{"formula": "orthorhombic perovskite SrMoO3", "sg": "Imma", "xc": "r2SCAN+SOC", "computed bandgap [eV]": 0.00}